Calculated properties

PBEsol gives KScO2 (space group P63/mmc) a ΔEf of -2.84 eV atom⁻¹. LDA gives Mg3PtGa3Ge2 (space group P-62m) a ΔEf of -0.40 eV atom⁻¹. r2SCAN+D3(BJ) gives K3AuO2 (space group Ibam) a ΔEf of -1.16 eV atom⁻¹. PBEsol gives LiClF2 (space group C2/m) a ΔEf of -1.66 eV atom⁻¹. MACE-MPA-0 (machine-learned potential) predicts that Pt2AgCu3 (space group P4/mmm) has a ΔEf of -0.09 eV atom⁻¹. HSE06 gives HfVZn (space group P4/nmm) (remark: doubtful: it includes the strain energy of another functional's geometry) a ΔEf of 0.04 eV atom⁻¹. mBEEF predicts that Sc2As (space group P4/nmm) has a ΔEf of -1.04 eV atom⁻¹. optB88-vdW gives YHSeS (space group Pm) a ΔEf of -1.36 eV atom⁻¹. PBEsol predicts that KAgSe (space group P4/nmm) has a ΔEf of -0.65 eV atom⁻¹. HSE06 gives Sc2GeSe (space group P6_3/mmc) a ΔEf of -1.40 eV atom⁻¹. HSE06 gives CuGeP2 (space group I-42d) a ΔEf of -0.01 eV atom⁻¹. HSE06 predicts that BaSr3Ca4Sb4 (space group Amm2) has a ΔEf of -1.06 eV atom⁻¹. LDA gives GeSi4 (space group C2/m) a ΔEf of 0.01 eV atom⁻¹. SevenNet-l3i5 (machine-learned potential) predicts that HfZrSn2O8 (space group C2) has a ΔEf of -2.47 eV atom⁻¹. MS-B86bl gives InSeS (space group P2_1/c) a ΔEf of -0.33 eV atom⁻¹. HSE06 gives Na2CdPbO4 (space group I-42m) a ΔEf of -1.14 eV atom⁻¹. MACE-MPA-0 (machine-learned potential) predicts that TaW2Mo (space group Imm2) has a ΔEf of -0.10 eV atom⁻¹. HSE06 gives SrHSCl (space group P6_3mc) a ΔEf of -1.62 eV atom⁻¹. HSE06 gives Sr2MgZn (space group P4/mmm) a ΔEf of -0.08 eV atom⁻¹. r2SCAN predicts that LuOsSi3 (space group I4mm) has a ΔEf of -0.55 eV atom⁻¹. r2SCAN predicts that MgZnIn (space group F-43m) has a ΔEf of -0.10 eV atom⁻¹. OFR2 gives Cd4S2SeTe (space group I-42m) (remark: doubtful: it includes the strain energy of another functional's geometry) a ΔEf of -0.63 eV atom⁻¹. HSE06 predicts that ScAlNAs (space group R3m) has a ΔEf of -0.86 eV atom⁻¹. PET-OMat-S (machine-learned potential) predicts that Ga5N2P2As (space group R3m) has a ΔEf of -0.18 eV atom⁻¹. HSE06 predicts that HfNb3Ti2N6 (space group P3m1) has a ΔEf of -1.48 eV atom⁻¹. PET-OMat-S (machine-learned potential) predicts that AlTe (space group R-3m) (remark: doubtful: it includes the strain energy of another functional's geometry) has a ΔEf of -0.37 eV atom⁻¹. LDA gives InGa3P3As (space group R3m) (remark: doubtful: it includes the strain energy of another functional's geometry) a ΔEf of -0.31 eV atom⁻¹. rVV10 gives SnGe3O4 (space group P1) a ΔEf of -1.36 eV atom⁻¹. PET-MAD-S 1.6 (machine-learned potential) gives Zr3TiN2 (space group Amm2) a ΔEf of -1.41 eV atom⁻¹. PET-OMat-S (machine-learned potential) predicts that Ga5N4P (space group Imm2) has a ΔEf of -0.37 eV atom⁻¹. LDA predicts that LaBiO2Se (space group P2_1/m) (remark: doubtful: it includes the strain energy of another functional's geometry) has a ΔEf of -2.23 eV atom⁻¹. mBEEF predicts that ScRhNiZn (space group F-43m) has a ΔEf of -0.63 eV atom⁻¹.